[r²SCAN+rVV10] gaseous 1,1-dimethylhydrazine (Me2NNH2), N atom (bonded to N and 2 C), free molecule: nitrogen–nitrogen bond length = 1.43 Å, bonded N–C distance = 1.45 Å
[r²SCAN] (N2)_i in a-InZnO (In:Zn = 1:3), 0 charge state, N2 molecule, neither N coordinated to a metal cation (remark: a learned potential made the glass): bond distance R_N–N = 1.099 Å, wavenumber of the highest harmonic normal mode of the defect in a frozen host = 2331 cm-1, ⟨q_Bader⟩ of those N atoms = -0.06 e
[ωB97M-V/SMD//B3LYP-D4] the intermediate in the aqueous cleavage of the Ge-Sn bond of GeH3-SnH3 (a cluster model of GeSn) by F⁻, 3 further explicit waters, etchant at 1 mol/L, direct path with no adduct; at this point: with the bond broken and a new group on the center: IAO-derived charge of the germanium center = 0.86 e, leaving-tin IAO charge = -0.20 e
[transition-state theory on rev-vdW-DF2//r²SCAN+rVV10] pristine Ru(0001), reaction Hf(NMe2)4 → C8H23HfN4* + H* (by C-H scission; Hf(NMe2)4 = tetrakis(dimethylamido)hafnium) at a full inhibitor layer of methoxytrimethylsilane (bound by SiMe3(OMe) → SiC4H11O* + ½ H2; 2.5 per nm²), 1.57 nm² surface unit cell, gas-phase pressure of 10 Pa (remark: not checked against measurements; with estimated vibrations): Arrhenius activation energy of the surface reaction starting from the adsorbed state at 250 °C = 0.87 eV, log10 of the rate constant from the adsorbed state in s⁻¹ at 250 °C = 0.3, log10(k_rev/s⁻¹) at 250 °C = 8.2, base-10 logarithm of the reactive sticking coefficient, 250 °C = -14.1
[harmonic transition-state theory on rev-vdW-DF2] the reaction Hhfac* → hfac* + H* on Rh(211), Hhfac: hexafluoroacetylacetone (enol), hfac: hexafluoroacetylacetonate (remark: this method missed its lab check on barriers): log10 of the rate constant of the forward reaction in s⁻¹ at 200 °C = 5.7, log10 of the rate constant of the forward reaction in s⁻¹ at 300 °C = 7.1, log10 of the rate constant of the forward reaction in s⁻¹ at 400 °C = 8.0, log10 of the site-normalized backward rate constant in s⁻¹ at unit coverages, 300 °C = 4.4, log10 of the probability of reaction per surface impingement from the gas at 300 °C = 0.0
[rev-vdW-DF2//r²SCAN+rVV10] amorphous SiO2 (4.1 OH per nm²) with Mo(NtBu)2(NMe2)2 chemisorbed at a surface O-H site as O-Mo(NtBu)2(NMe2)* after loss of one dimethylamine molecule, reaction Mo(NtBu)2(NMe2)* + H2 → MoH(NtBu)2* + HNMe2, supercell area of 1.45 nm² (remark: not checked against measurements; one patch of a glass that a learned potential made; the slab has a lower form): barrier height measured from the adsorbed state = 1.27 eV, energy of the transition state with respect to the separated reactants = 1.20 eV, reaction energy from the separated reactants to the adsorbed products = -0.05 eV, reaction energy between isolated reactants and isolated products = 0.88 eV, desorption energy of the gaseous by-product = 0.93 eV
[rev-vdW-DF2 with HSE06 band edges] 2H-tungsten disulfide (space group P63/mmc), Se replacing S, chemical potentials referenced to the elemental phases (remark: not checked against measurements): formation energy for E_F in the middle of the band gap = 0.50 eV, equilibrium charge state for a mid-gap Fermi level = 0.00 e
[PBEsol] B4 Zn0.67Mg0.33O with 2.08% S occupancy of the anion site, zero stress, single Zn32Mg16O47S SQS, monodomain state (remark: not checked against measurements): elastic modulus C11 = 194 GPa, elastic modulus C12 = 113 GPa, elastic modulus C13 = 100 GPa, elastic modulus C33 = 186 GPa, elastic modulus C44 = 40 GPa
[binary-encounter-Bethe (BEB) theory on Hartree-Fock orbitals with an ωB97M-V threshold] gaseous IrFCl, name: chlorofluoroiridium (remark: not checked against measurements; Hartree-Fock's electronic state may differ from DFT's): electron-impact TICS at 100 eV = 8.34 Å², electron-impact TICS at 200 eV = 7.01 Å², electron-impact TICS at 500 eV = 4.32 Å², electron-impact TICS at 1000 eV = 2.68 Å²
[RPBE//r²SCAN+rVV10] pristine W(110), reaction C11H19O2* + H2O → Hthd + OH* at a full inhibitor layer of 2,2,6,6-tetramethyl-3,5-heptanedione (enol) (bound by Hthd → C11H19O2* + ½ H2; 1.3 per nm²), supercell area of 1.48 nm² (remark: r2SCAN+rVV10 missed its lab check on layers' densities and losses): reaction energy from the separated reactants to the adsorbed products = 0.62 eV, reaction energy between isolated reactants and isolated products = -0.36 eV, reaction energy including product desorption, relative to the separated reactants, with the surface annealed = -0.46 eV, desorption energy of the gaseous by-product = -0.98 eV
[rev-vdW-DF2 on r²SCAN+rVV10 geometries] one Na atom on a free-standing trigonal-prismatic (1H) WSe2 monolayer with two adjacent Se top-bottom pairs missing (remark: not checked against measurements; leaving the opening costs more): E_b for penetration through the sheet, from the landing site = 1.58 eV
[rev-vdW-DF2//r²SCAN+rVV10] TiCl4 on the unhydroxylated, clean rutile SnO2(110) slab, adsorbed as the whole molecule, 0.78 per square nanometre (remark: not checked against measurements; partly dissociated, with a bond stretched by over 18%; depends on the slab's thickness; at best metastable, as a reacted form is lower in r2SCAN+rVV10): ΔE_ads (negative means binding) = -1.63 eV
[CCSD(T)//ωB97X-D3(BJ)] gas-phase dissociative electron attachment e⁻ + MnMe → Mn + CH3⁻ (remark: not checked against measurements; a ground state's spin is unsure): reaction threshold energy from thermochemistry at 0 K = 1.27 eV
[TASK on r²SCAN geometries] InAs (F-43m) with S on 1.56% of the As sites (2.8×10²⁰ cm⁻³), periodic array of neutral dopants, at the undoped r2SCAN+rVV10 lattice, no spin-orbit coupling (remark: not checked against measurements): band velocity at the Fermi surface normalized to the undoped band's (corrected for the dopant array's band folding) = 0.97, spectral weight of the unfolded band at the Fermi surface = 96 %, S band character at E_F = 2.3 %, Fermi-surface band character from the original atom on the dopant site, before substitution = 0.7 %
[r²SCAN+rVV10 on r²SCAN geometries] an extra Pb atom in amorphous SiO2, charge +1, mean over cells (remark: the same calculation in r2SCAN missed its lab check; a learned potential made the glass): energy barrier to migrate 10 Å from the most stable site = 0.90 eV
[ωB97M-V/SMD//B3LYP-D4] first transition state in the aqueous oxidation of the Si-H bond of Si(SiH3)2(OH)-H (a cluster model of silicon) by peracetic acid, 3 further explicit waters, etchant at 1 mol/L, multistep oxidation; at this point: Si-O forms: Wiberg bond index of the Si–H bond to the leaving group = 0.85, IAO-derived charge of the silicon center = 0.69 e, leaving-hydrogen IAO charge = -0.21 e, WBI(Si–O, forming) = 0.17